First-principles data

With LDA, we obtain for the (100) surface of VRuNiGa intermetallic (space group I-4m2) (5.7 Å thick layer) a work function of 4.83 eV.